Simulation summary

At the PBEsol level, β-TaNO (space group P21/c) shows a calculated widest gap near the Fermi level of 1.835 eV and a calculated gap between filled and empty levels of 1.835 eV. When TaNO (P21/c) is measured, the band gap is 2.5 eV (approximate value).

At the DD-r2SCANH level, Ru incorporated on the Ti sublattice in β-aluminium titanate (1 out of 6) shows a calculated widest gap near the Fermi level of 3.579 eV, a calculated gap between filled and empty levels of 3.579 eV, a net spin moment of the cell of 2 μB and a largest spin moment on one atom of 1.604 μB.

At the r2SCAN level, neutral antisite Cl on the Br sublattice in Br4 Cl2 Cs2 Ru1 (space group I4/mmm, no. 139) (periodic cell with 36 atoms) shows a calculated widest gap near the Fermi level of 0.660 eV and a calculated gap between filled and empty levels of 0.268 eV.

According to HISS, P substituting for Bi in rhombohedral BiFeO3 (space group R3c) (1 in 8) has a calculated widest gap near the Fermi level of 3.701 eV, a calculated gap between filled and empty levels of 3.701 eV, a net spin moment of the cell of 0.000 μB and a largest spin moment on one atom of 4.164 μB.